[DFT-PBEsol] tetragonal Sn2Cu2Y (space group P4/nmm), -2% (001) biaxial strain: volume per atom = 19.4 Å^3/atom
[DFT-r2SCAN] monoclinic PtRh6 (space group C2/m): Debye temperature (elastic) = 458.7 K
[evGW0@r2SCAN] orthorhombic Ga2MgSiAs4 (space group Fmm2): calculated electronic band gap = 1.73 eV
[GAM] tetragonal TaTl2RbSe4 (space group I-42m): heat of formation = -0.65 eV atom⁻¹
[DFT (LDA)] tetragonal Al2CuRuCo (space group P4mm), applied [001]–[100] shear of +3.6%: calculated electronic band gap = 0.00 eV
[BEEF-vdW] Mn2Pd4InSn (space group R-3m), spins alternating (10-10) planes: magnetization M = 0.00 μB per atom
[DFT-r2SCAN] orthorhombic Ga6S2OSe6 (space group Imm2), in the unit cell of Al6S2OSe6 (remark: doubtful): hole effective mass m_h* harmonically averaged over directions = 0.759 m₀
[MACE-MPA-0 (machine-learned potential)] trigonal MoTiN2 (space group P-3m1) (remark: without LO-TO splitting): highest optical phonon frequency at Γ = 547 cm^-1
[DFT-r2SCAN] trigonal Sb7AlN4P4 (space group P3m1), in the unit cell of In7AlN4P4: density of states N(E) averaged over approximately E_F ± 0.4 eV = 0.326 states/eV per atom
[DFT-PBEsol] tetragonal CrHf4N4 (space group I4/m): magnetization M = 0.02 μB per atom
[optPBE-vdW] ε-Cu3Sn (space group Pmmn), +4.5% shear strain between [010] and [100]: density of states N(E) averaged over approximately E_F ± 0.2 eV = 0.275 states/eV per atom, strain energy per atom = 4.960 meV/atom, tangential stress = 2.274 GPa
[revTPSS] cubic SnMg6SiNF (space group F-43m), -0.8% uniaxial deformation along [111]: strain energy per atom = 0.481 meV/atom, stress along the uniaxial loading direction (positive for tension) = -0.885 GPa
[MACE-MPA-0 (machine-learned potential)] tetragonal AlGaSc2N4 (space group I-4): bulk elastic modulus = 138 GPa
[rev-vdW-DF2] orthorhombic CrSI (space group Pmmn): magnetization M = 1.00 μB per atom
[rev-vdW-DF2] orthorhombic Zr2N2BrI (space group Pmm2): electron effective mass m* = 0.44 m₀
[DFT-PBEsol] cubic AgPd (space group Fd-3m): volume per atom = 15.5 Å^3/atom
[PET-OMat-S (machine-learned potential)] rhombohedral ScB6As7 (space group R3): bulk elastic modulus = 104 GPa
[DFT-PBEsol] La2Pt3In3 (space group Amm2): volume per atom = 22.4 Å^3/atom
[PET-OMAD-S (machine-learned potential)] tetragonal SnAg8 (space group I4/mmm): elastic tensor component C44 = 41.02 GPa, Poisson's ratio (Voigt–Reuss–Hill average) = 0.361, longitudinal sound velocity v_l (polycrystalline) = 3.756 km s⁻¹, polycrystalline shear wave velocity = 1.751 km s⁻¹, Debye temperature (elastic) = 227.1 K
[DFT-PBEsol] monoclinic NiHf2Si2 (space group C2/m), +1.2% (001) biaxial strain: volume per atom = 15.5 Å^3/atom
[r2SCAN+rVV10] tetragonal GeBi2Se4 (space group I-4m2): volume per atom = 27.3 Å^3/atom
[N12] monoclinic InCuAg2S4 (space group C2): density of states N(E) averaged over approximately E_F ± 0.4 eV = 0.671 states/eV per atom
[RPA@r2SCAN] rhombohedral Ti3NiPt2 (space group R3m): heat of formation = -0.32 eV atom⁻¹
[DFT-PBEsol] Pd8SeS (space group P-4), +1.6% uniaxial strain along [100]: volume per atom = 15.0 Å^3/atom